First-principles data

With transition-state theory on rev-vdW-DF2//r2SCAN+rVV10, we obtain for the reaction O-H* + AlMe2(OiPr) → O-AlMe(OiPr)* + CH4 (AlMe2(OiPr) = isopropoxodimethylaluminium) at a full inhibitor layer of (dimethylamino)trimethylsilane (bound by SiMe3(NMe2) + H* → SiC3H9* + C2H7N; 2.7 per nm²), less one molecule per cell, on a-Al<sub>2</sub>O<sub>3</sub> slab with 7.2 surface OH per nm² (1.11 nm² slab cell, gas phase at 10 Pa) (remark: not checked against measurements; one patch of a glass that a learned potential made; the slab has a lower form; with estimated vibrations) a log₁₀ of the net reaction rate per surface site (s⁻¹) at 150 °C, side reactions ignored of 4.4, a log₁₀ of the net reaction rate per surface site (s⁻¹) at 250 °C, side reactions ignored of 4.3 and a log₁₀ of the net reaction rate per surface site (s⁻¹) at 350 °C, side reactions ignored of 4.3.

With transition-state theory on r2SCAN+rVV10, we obtain for the reaction C3H7Cl2Si* + H2O → C3H8Cl2OSi + H* at a full inhibitor layer of trichloro(propyl)silane (bound by Si(nPr)Cl3 + H* → SiC3H7Cl2* + HCl; 2.5 per nm²) on amorphous HfO2 with 6.7 OH per nm² (1.19 nm² cell, gas at 10 Pa) (remark: this method missed its lab check on layers' densities and losses; a higher saddle may lie on the way; a lower path may exist; one patch of a glass that a learned potential made; other bonds change too; the loss may only thin the layer; with estimated vibrations) a log₁₀ of the net reaction rate per surface site (s⁻¹) at 150 °C, side reactions ignored of -9.8, a log₁₀ of the net reaction rate per surface site (s⁻¹) at 250 °C, side reactions ignored of -7.9, a log₁₀ of the net reaction rate per surface site (s⁻¹) at 350 °C, side reactions ignored of -6.6 and a log₁₀ of the net reaction rate per surface site (s⁻¹) at 450 °C, side reactions ignored of -5.6.

With transition-state theory on ωB97M-V//r2SCAN+rVV10, we obtain for the reaction O-[C5H13O2Si]* + MoO2Cl2 → O-MoO2Cl* + [C5H13O2Si]Cl at a full inhibitor layer of trimethoxy(propyl)silane (bound by Si(nPr)(OMe)3 + H* → SiC5H13O2* + CH4O; 1.6 per nm²), less one molecule per cell, on a-Ta<sub>2</sub>O<sub>5</sub> slab with 4.7 surface OH per nm² (1.27 nm² slab cell, gas phase at 10 Pa) (remark: not checked against measurements; an unconfirmed saddle; one patch of a glass that a learned potential made; the separated products may be too high; the slab has a lower form; with estimated vibrations) a log₁₀ of the net reaction rate per surface site (s⁻¹) at 250 °C, side reactions ignored of -8.0, a log₁₀ of the net reaction rate per surface site (s⁻¹) at 400 °C, side reactions ignored of -6.4 and a log₁₀ of the net reaction rate per surface site (s⁻¹) at 550 °C, side reactions ignored of -5.3.

With transition-state theory on optB88-vdW//r2SCAN+rVV10, we obtain for the reaction BuCN → C5H8N* + H* (by C-H scission, with the H going to the surface's N; BuCN = pentanenitrile) on bare TiN(100) (1.16 nm² cell, gas at 10 Pa) (remark: r2SCAN+rVV10 missed its lab check on sticking probabilities; the product can fall back, so it assumes a further step that takes 1 s; with estimated vibrations) a log₁₀ of the net reaction rate per surface site (s⁻¹) at 150 °C, side reactions ignored of -9.8, a log₁₀ of the net reaction rate per surface site (s⁻¹) at 250 °C, side reactions ignored of -10.7, a log₁₀ of the net reaction rate per surface site (s⁻¹) at 350 °C, side reactions ignored of -11.3 and a log₁₀ of the net reaction rate per surface site (s⁻¹) at 450 °C, side reactions ignored of -11.7.

With transition-state theory on ωB97M-V//r2SCAN+rVV10, we obtain for the reaction O-H* + HfCp(NMe2)3 → O-Hf(C5H5)(NMe2)2* + HNMe2 (HfCp(NMe2)3 = (cyclopentadienyl)tris(dimethylamido)hafnium) on β-Si<sub>3</sub>N<sub>4</sub>(0001) surface terminated with 6.0 OH nm⁻² and 6.0 NH nm⁻² (1.50 nm² slab cell, gas phase at 10 Pa) (remark: r2SCAN+rVV10 missed its lab check on sticking probabilities; an upper limit; no saddle was found; the slab has a lower form) a log₁₀ of the net reaction rate per surface site (s⁻¹) at 150 °C, side reactions ignored of 4.1, a log₁₀ of the net reaction rate per surface site (s⁻¹) at 250 °C, side reactions ignored of 4.1, a log₁₀ of the net reaction rate per surface site (s⁻¹) at 350 °C, side reactions ignored of 4.0 and a log₁₀ of the net reaction rate per surface site (s⁻¹) at 450 °C, side reactions ignored of 4.0.

With transition-state theory on HSE06-D3(BJ)//r2SCAN+rVV10, we obtain for the reaction N-H* + HfCl4 → N-HfCl3* + HCl on α-cristobalite SiO2(101) with 4.9 NH2 per nm² (1.63 nm² cell, gas at 10 Pa) (remark: r2SCAN+rVV10 missed its lab check on sticking probabilities; the slab has a lower form; the surface is metastable, as it has a lower form) a log₁₀ of the net reaction rate per surface site (s⁻¹) at 150 °C, side reactions ignored of -1.1, a log₁₀ of the net reaction rate per surface site (s⁻¹) at 250 °C, side reactions ignored of 1.3, a log₁₀ of the net reaction rate per surface site (s⁻¹) at 350 °C, side reactions ignored of 2.7 and a log₁₀ of the net reaction rate per surface site (s⁻¹) at 450 °C, side reactions ignored of 2.4.

Calculations on the reaction Ru(tmm)(CO)3 → Ru(tmm)(CO)2* + CO* (Ru(tmm)(CO)3 = tricarbonyl(trimethylenemethane)ruthenium) at a full inhibitor layer of aniline (bound by aniline → C6H6N* + H*; 4.5 per nm²), less one molecule per cell, on bare C54 TiSi<sub>2</sub>(001) surface (1.57 nm² slab cell, gas phase at 10 Pa) with transition-state theory on optB88-vdW//r2SCAN+rVV10 (remark: not checked against measurements; a spectator ligand has slipped on or left its metal; from a constrained structure, not a true saddle; other bonds change too; the inhibitors move aside, over an unknown barrier; the product can fall back, so it assumes a further step that takes 1 s; the slab has a lower form; the top may be a constrained point on the way into the layer; with estimated vibrations) yield a log₁₀ of the net reaction rate per surface site (s⁻¹) at 150 °C, side reactions ignored of -21.1, a log₁₀ of the net reaction rate per surface site (s⁻¹) at 250 °C, side reactions ignored of -20.0 and a log₁₀ of the net reaction rate per surface site (s⁻¹) at 350 °C, side reactions ignored of -19.2.

Calculations on the reaction Ru(tmm)(CO)3 → Ru(tmm)(CO)2* + CO* (Ru(tmm)(CO)3 = tricarbonyl(trimethylenemethane)ruthenium) at a full inhibitor layer of acetylacetone (enol) (bound by Hacac → C5H7O2* + ½ H2; 2.5 per nm²) on clean Ru(0001) (1.57 nm² slab cell, gas phase at 10 Pa) with transition-state theory on rev-vdW-DF2//r2SCAN+rVV10 (remark: not checked against measurements; from a constrained structure, not a true saddle; the inhibitors move aside, over an unknown barrier; the top may be a constrained point on the way into the layer; with estimated vibrations) yield a log₁₀ of the net reaction rate per surface site (s⁻¹) at 150 °C, side reactions ignored of -7.2, a log₁₀ of the net reaction rate per surface site (s⁻¹) at 250 °C, side reactions ignored of -6.0 and a log₁₀ of the net reaction rate per surface site (s⁻¹) at 350 °C, side reactions ignored of -5.2.

With transition-state theory on rev-vdW-DF2//r2SCAN+rVV10, we obtain for the reaction MoCl5 → MoCl4* + Cl* at a full inhibitor layer of trimethoxy(phenyl)silane (bound by SiPh(OMe)3 → SiC9H13O3* + ½ H2; 1.3 per nm²), less one molecule per cell, on clean Mo(110) (1.54 nm² slab cell, gas phase at 10 Pa) (remark: not checked against measurements; an upper limit; other bonds change too; the adsorbed precursor is ionized, so this holds only at about one per cell; with estimated vibrations) a log₁₀ of the net reaction rate per surface site (s⁻¹) at 250 °C, side reactions ignored of 4.1, a log₁₀ of the net reaction rate per surface site (s⁻¹) at 400 °C, side reactions ignored of 4.1 and a log₁₀ of the net reaction rate per surface site (s⁻¹) at 550 °C, side reactions ignored of 4.0.

Calculations on the reaction O-H* + MoCl5 → O-MoCl4* + HCl at a full inhibitor layer of bis(dimethylamino)dimethylsilane (bound by SiMe2(NMe2)2 + H* → SiC4H12N* + C2H7N; 2.0 per nm²), less one molecule per cell, on a-TiO<sub>2</sub> slab with 4.1 surface OH per nm² (1.46 nm² slab cell, gas phase at 10 Pa) with transition-state theory on optB88-vdW//r2SCAN+rVV10 (remark: not checked against measurements; one patch of a glass that a learned potential made; with estimated vibrations) yield a log₁₀ of the net reaction rate per surface site (s⁻¹) at 250 °C, side reactions ignored of 3.7, a log₁₀ of the net reaction rate per surface site (s⁻¹) at 400 °C, side reactions ignored of 3.6 and a log₁₀ of the net reaction rate per surface site (s⁻¹) at 550 °C, side reactions ignored of 3.0.

With transition-state theory on optB88-vdW//r2SCAN+rVV10, we obtain for the reaction [C2H6N]* + HfCl4 → Cl* + [C2H6N]HfCl3 at a full inhibitor layer of tris(dimethylamino)(methyl)silane (bound by SiMe(NMe2)3 → SiC5H15N2* + C2H6N*; 1.3 per nm²) on bare W(110) (1.48 nm² cell, gas at 10 Pa) (remark: not checked against measurements; an unconfirmed saddle; with estimated vibrations) a log₁₀ of the net reaction rate per surface site (s⁻¹) at 150 °C, side reactions ignored of -14.5, a log₁₀ of the net reaction rate per surface site (s⁻¹) at 250 °C, side reactions ignored of -12.0 and a log₁₀ of the net reaction rate per surface site (s⁻¹) at 350 °C, side reactions ignored of -10.3.

With transition-state theory on rev-vdW-DF2//r2SCAN+rVV10, we obtain for the reaction Ru(tmm)(CO)3 → Ru(tmm)(CO)2* + CO (Ru(tmm)(CO)3 = tricarbonyl(trimethylenemethane)ruthenium) at a full inhibitor layer of aniline (bound by aniline + OH* → C6H6N* + H2O; 3.8 per nm²), less one molecule per cell, on disordered RuO<sub>2</sub> layer on Ru(0001), with 3.8 OH per nm² (a model of ruthenium's native oxide) (1.57 nm² slab cell, gas phase at 10 Pa) (remark: not checked against measurements; from a constrained structure, not a true saddle; its electronic state is in doubt; one patch of a glass that a learned potential made; the true top may be higher; with estimated vibrations) a log₁₀ of the net reaction rate per surface site (s⁻¹) at 150 °C, side reactions ignored of -13.1, a log₁₀ of the net reaction rate per surface site (s⁻¹) at 250 °C, side reactions ignored of -10.9 and a log₁₀ of the net reaction rate per surface site (s⁻¹) at 350 °C, side reactions ignored of -9.3.